Calculated properties

| crystal | space group | method | remark | ΔE_f [eV/atom] |
|---|---|---|---|---|
| Sc2TaNbO8 | P1 | DFT (r2SCAN) | doubtful: it includes the strain energy of another functional's geometry | -3.37 |